Computed values

- hexagonal ordered W$_{0.5}$Mo$_{0.5}$O$_{3}$ (P6/mmm, hexagonal): PET-OMAD-S (machine-learned potential) Voigt–Reuss–Hill shear modulus 106.4 GPa, VRH Young's modulus 264.4 GPa, elastic constant C$_{11}$ 357.3 GPa, elastic constant C$_{12}$ 83.38 GPa, elastic constant C$_{13}$ 32.76 GPa, elastic constant C$_{33}$ 537.0 GPa
- 2H-Si$_{0.5}$Ge$_{0.5}$: Tersoff (force field) Voigt–Reuss–Hill shear modulus 56.95 GPa, VRH Young's modulus 140.0 GPa, energy relative to the P3m1 phase 1.52 meV atom⁻¹
- SrV2As2 (P-3m1): MACE-MPA-0 (machine-learned potential) Voigt–Reuss–Hill shear modulus 14.73 GPa, VRH Young's modulus 40.93 GPa, elastic constant C$_{11}$ 89.24 GPa, elastic constant C$_{12}$ 42.93 GPa, elastic constant C$_{13}$ 44.19 GPa, elastic constant C$_{33}$ 120.8 GPa
- antiperovskite Ca$_{3}$OPb: optB88-vdW Voigt–Reuss–Hill shear modulus 47.53 GPa, VRH Young's modulus 111.6 GPa, elastic constant C$_{11}$ 113.1 GPa, elastic constant C$_{12}$ 28.91 GPa, elastic constant C$_{44}$ 51.52 GPa, Hill-averaged Poisson ratio 0.174